8H-ZnS (P63mc)
functional: r²SCAN
hole Fröhlich coupling constant: 1.13
E_b (hole polaron): 49 meV
polaronic hole mass: 1.4 mₑ

C22H20Br2N4O6S2 (P-1)
functional: r2SCAN+rVV10 shifted to the HSE06 gap
Abbe's number: 9.4

Ba6IrAu2 (Pnnm)
functional: r²SCAN
EFG V_zz (Ir): 2.05 ×10²¹ V/m²
Ir-site field-gradient asymmetry parameter: 0.50
magnitude of e²qQ/h at the Ir site: 40.5 MHz
highest-frequency Ir NQR line: 21.1 MHz
EFG V_zz (Au): 5.58 ×10²¹ V/m²
Au-site field-gradient asymmetry parameter: 0.02

magnesium orthosilicate (Mg2SiO4) (P-3m1), Cl_O, site 6i at 0.19 0.81 0.22, in the growth that favours it most
functional: r2SCAN with HSE06 band edges
defect formation energy E^f for a mid-gap Fermi level: 1.43 eV